{"compound": "LiInMo3O8", "space_group": "P3m1", "system": "H interstitial defect (H(i))", "method": "r²SCAN with HSE06 band edges", "trap level Et − Ev (+/0) [eV]": 1.20, "donor ionization energy (+/0) [eV]": 1.48, "acceptor ionization energy (0/−) [eV]": 2.36, "trap depth Ec − Et (0/−) [eV]": 0.32}
{"compound": "aluminum nitride", "system": "S-O pair (SN–ON)", "method": "PBE0", "metastable trap level Et − Ev (2+/+) [eV]": 4.68, "metastable trap level Et − Ev (+/0) [eV]": 4.67}
{"compound": "Ag2CrO2", "space_group": "P-3m1", "system": "(01-11) surface, ending in O over Ag", "method": "r2SCAN", "surface energy per unit area [J/m²]": 1.02}
{"compound": "Bi1.25Sb0.75S3", "space_group": "Pnma", "system": "random alloy", "method": "r²SCAN+rVV10", "mean nearest-neighbor Bi–S bond distance [Å]": 2.75, "mean nearest-neighbor Sb–S bond distance [Å]": 2.66}
{"compound": "Y6MoO12", "space_group": "R-3", "system": "H interstitial defect (H(i))", "method": "r²SCAN with HSE06 band edges", "remark": "further charges may be stable", "zero-phonon transition energy for hole capture by the q = 0 defect [eV]": 2.60, "Franck–Condon shift for hole capture at charge 0 [eV]": 0.88, "average phonon energy ⟨ħω⟩ for hole trapping at a defect of charge 0 [meV]": 72, "Huang–Rhys factor S (lower bound, hole capture, q = 0)": 12.2, "classical hole capture barrier from the configuration coordinate diagram (initial charge 0) [eV]": 0.85, "luminescence peak if a centre of charge 0 captures a hole radiatively [eV]": 1.73}
{"compound": "La5B2N6", "space_group": "C2/m", "system": "(010) facet, outermost layer La5B2N6, subsurface La5B2N6", "method": "r2SCAN", "surface relaxation Δz of the outer B atoms (relative to the slab center, outward positive) [Å]": 0.13}
{"compound": "Sr2SnS4", "space_group": "Ama2", "system": "Pm on the Sr site (PmSr), site at 0 0 0, multiplicity 4, Wyckoff letter a", "method": "r²SCAN+rVV10 with HSE06 band edges", "number of unpaired non-4f electrons (q = +1)": 0.00, "number of unpaired non-4f electrons (q = 0)": 1, "number of unpaired non-4f electrons (q = -1)": 0.00}
{"compound": "gamma2-Mn5Al8", "space_group": "R3m", "system": "(10-11) facet, outermost layer 2 Al, subsurface 3 Al", "method": "r2SCAN", "vacuum work function [eV]": 4.36}
{"compound": "Ca2Ti3O8", "space_group": "C2/m", "system": "Ca antisite on the Ti site (CaTi), 4h position, fractional coordinates 0, 0.27, 0.5", "method": "r²SCAN with HSE06 band edges", "remark": "further charges may be stable", "full width at half maximum of the emission band at 300 K for electron capture at charge -1 [eV]": 0.76}
{"compound": "KScO2", "space_group": "R-3m", "system": "interstitial H", "method": "r²SCAN with HSE06 band edges", "trap level Et − Ev (+/−) [eV]": 3.77, "trap depth Ec − Et (+/−) [eV]": 1.59}
{"compound": "monoclinic zirconia", "space_group": "P2_1/c", "system": "Ga-C pair (GaZr–CO)", "method": "r2SCAN", "remark": "the host may rearrange around C_O–Ga_Zr(+5); C_O–Ga_Zr(+5) may not be converged; C_O(+6) may not be converged", "E_bind (energy cost of separating the pair) for C(O)^6+ + Ga(Zr)^- → (C(O)-Ga(Zr))^5+ [eV]": 2.35}
{"compound": "Ag2MgGeO4", "space_group": "I-4", "system": "(001) facet, outermost layer half a layer of AgMg, subsurface 2 O, from the bulk band edges", "method": "HSE06", "electron affinity [eV]": 5.14}
{"compound": "Y3CuGeSe7", "space_group": "P63", "system": "Y vacancy", "method": "HSE06", "trap level Et − Ev (2−/3−) [eV]": 0.88, "trap depth Ec − Et (2−/3−) [eV]": 1.18}
{"compound": "Cs2Hg3I8·H2O", "space_group": "Cm", "system": "(010) facet, outermost layer HgI, subsurface I", "method": "r²SCAN+rVV10", "surface relaxation Δz of the outer Hg atoms (relative to the slab center, outward positive) [Å]": -0.46, "surface relaxation Δz of the outer I atoms (relative to the slab center, outward positive) [Å]": 0.23}
{"compound": "Hf2Ti2C3", "space_group": "C2/m", "system": "(100) facet, outermost layer Hf, subsurface Ti", "method": "r2SCAN", "vacuum work function [eV]": 4.66}
{"compound": "Zr5Ga3", "space_group": "P6_3/mcm", "system": "(0001) facet, outermost layer half a layer of Zr, subsurface Zr3Ga3", "method": "r2SCAN", "vacuum work function [eV]": 3.46}